- a-AlOF, reaction Al(hfac)3* → Al vacancy + Al(hfac)3(g) at a top Al atom (originally bonded to 4 F and 2 O), on a reconstructed surface, cell area 1.39 nm²: HSE06-D3(BJ)//r2SCAN+rVV10 (remark: not checked against measurements; a state may be metastable; crowded by its periodic images; one site of one small amorphous model) energy required for desorption of the etch product 2.16 eV
- cleavage of the Si-N bond in Si(NH2)2F-NHSiH3 (Si3N4 cluster model) by aqueous HF in the presence of HCl, associative reaction path, 1 M etchant as a preformed complex, 3 added explicit waters: PBE0-D3(BJ)/SMD//B3LYP-D4 (remark: this method missed its lab check; the change with temperature is unreliable; probably overstates the barrier, as another protonated group would leave first; ωB97M-V's Si-N barriers are far below those from measured etch rates) log₁₀(k_TST/s⁻¹) per bond (80 °C, [preassociated etchant] = 1 M) 8.1